Compound; Symmetry; Case; Method; Remark; Result
Cu2CdGeTe4; I-42m; (001) surface; r²SCAN; on (001), next to Cu; "NH3 dissociation barrier relative to the adsorbed molecule at the r2SCAN level 2.26 eV; r2SCAN NH3(g) dissociative chemisorption barrier 1.67 eV; adsorption energy ΔE_ads of NH3 dissociated into neighboring fragments, calculated with r2SCAN 1.62 eV; E_TS for NH3 dissociation in r2SCAN 1.665 eV"
As5 La9 O5(001) surface; P4/n; -; r²SCAN; on (001), N next to La, H to As and La; "NH3 dissociation barrier relative to the adsorbed molecule at the r2SCAN level 0.89 eV; r2SCAN NH3(g) dissociative chemisorption barrier 0.18 eV; E_TS for NH3 dissociation in r2SCAN 0.182 eV"
Sc4SbS2; Cmcm; (130) surface; r²SCAN; on (130), next to Sc; "NH3 dissociation barrier relative to the adsorbed molecule at the r2SCAN level 0.56 eV; adsorption energy ΔE_ads of NH3 dissociated into neighboring fragments, calculated with r2SCAN -2.15 eV; E_TS for NH3 dissociation in r2SCAN -0.504 eV"
In1 La1 Zn3(110) surface; Cmme; -; r²SCAN; on (110), N next to La, H to La and Zn; "NH3 dissociation barrier relative to the adsorbed molecule at the r2SCAN level 1.27 eV; r2SCAN NH3(g) dissociative chemisorption barrier 0.39 eV; E_TS for NH3 dissociation in r2SCAN 0.39 eV"
Mg1 Ni2 Sb1(110) surface; Fm-3m; -; r²SCAN; on (110), N next to Mg, H to Ni; "NH3 dissociation barrier relative to the adsorbed molecule at the r2SCAN level 1.08 eV; r2SCAN NH3(g) dissociative chemisorption barrier 0.07 eV; adsorption energy ΔE_ads of NH3 dissociated into neighboring fragments, calculated with r2SCAN -1.52 eV; E_TS for NH3 dissociation in r2SCAN 0.072 eV"
C2 Co3 Cr3 Ta6(101) surface; Imm2; -; r²SCAN; on the TaCo side of (101), N next to Ta, H to Co and Ta; "NH3 dissociation barrier relative to the adsorbed molecule at the r2SCAN level 0.71 eV; E_TS for NH3 dissociation in r2SCAN -0.689 eV"
Bi1 Zr1(010) surface; Cmcm; -; r²SCAN; on (010), next to Zr; "NH3 dissociation barrier relative to the adsorbed molecule at the r2SCAN level 0.66 eV; adsorption energy ΔE_ads of NH3 dissociated into neighboring fragments, calculated with r2SCAN -2.75 eV; E_TS for NH3 dissociation in r2SCAN -0.614 eV"
Eu2Zn2As3; C2/m; (10-1) surface; r²SCAN; on (10−1), N next to Eu, H to As and Eu; "NH3 dissociation barrier relative to the adsorbed molecule at the r2SCAN level 1.25 eV; r2SCAN NH3(g) dissociative chemisorption barrier 0.42 eV; E_TS for NH3 dissociation in r2SCAN 0.42 eV"
Mg17InAl11; Cm; (110) surface; r²SCAN; on the MgAl side of (110), next to Mg; "NH3 dissociation barrier relative to the adsorbed molecule at the r2SCAN level 1.33 eV; r2SCAN NH3(g) dissociative chemisorption barrier 0.43 eV; adsorption energy ΔE_ads of NH3 dissociated into neighboring fragments, calculated with r2SCAN -1.40 eV; E_TS for NH3 dissociation in r2SCAN 0.434 eV"
HfTi2P; Cmcm; (130) surface; r²SCAN; on (130), N next to Hf and Ti, H to Hf; "NH3 dissociation barrier relative to the adsorbed molecule at the r2SCAN level 0.55 eV; E_TS for NH3 dissociation in r2SCAN -0.672 eV"
In1 N1 Ti3(100) surface; Pm-3m; -; r²SCAN; on the Ti2N side of (100), next to Ti; "NH3 dissociation barrier relative to the adsorbed molecule at the r2SCAN level 0.87 eV; E_TS for NH3 dissociation in r2SCAN -0.026 eV; adsorption energy ΔE_ads of NH3 dissociated into neighboring fragments, calculated with r2SCAN -1.90 eV"
Co2 La4 Sn5(20-1) surface; C2/m; -; r²SCAN; on (20−1), N next to La, H to Co and La; "NH3 dissociation barrier relative to the adsorbed molecule at the r2SCAN level 0.58 eV; adsorption energy ΔE_ads of NH3 dissociated into neighboring fragments, calculated with r2SCAN -1.95 eV; E_TS for NH3 dissociation in r2SCAN -0.312 eV"
Ni2 O4 Zn1(110) surface; I41/a; -; r²SCAN; on (110), N next to Ni, H to Ni and O; "NH3 dissociation barrier relative to the adsorbed molecule at the r2SCAN level 1.31 eV; E_TS for NH3 dissociation in r2SCAN -0.153 eV"
Zr6Cu7Zn16; Fm-3m; (100) surface; r²SCAN; on (100), N next to Zr, H to Cu and Zr; "NH3 dissociation barrier relative to the adsorbed molecule at the r2SCAN level 0.91 eV; E_TS for NH3 dissociation in r2SCAN -0.175 eV"
C2 Co1 Pr1(010) surface; Cc; -; r²SCAN; on (010), nearest to Co; "NH3 dissociation barrier relative to the adsorbed molecule at the r2SCAN level 0.42 eV; adsorption energy ΔE_ads of NH3 dissociated into neighboring fragments, calculated with r2SCAN -1.34 eV; E_TS for NH3 dissociation in r2SCAN -0.385 eV"
rocksalt TiC(100) surface; -; -; r²SCAN; on (100), N next to Ti, H to C and Ti; "NH3 dissociation barrier relative to the adsorbed molecule at the r2SCAN level 1.12 eV; r2SCAN NH3(g) dissociative chemisorption barrier 0.40 eV; E_TS for NH3 dissociation in r2SCAN 0.401 eV"